Simulation summary

Formula & Symmetry & Theory & Average volume per atom [A^3/atom] \\
\hline
La12CuIr5O36 & P-1 & r2SCAN meta-GGA & 14 \\